Calculations on Ga segregated at the Σ5 (310)[001] symmetric tilt grain boundary in bcc Mo (solute on the most highly compressed Mo site, 0.78 nm² of boundary per solute atom) with r²SCAN (remark: this method missed its lab check) yield an E$_{seg}$ relative to a substitutional site in bulk Mo (negative if bound) of 0.08 eV.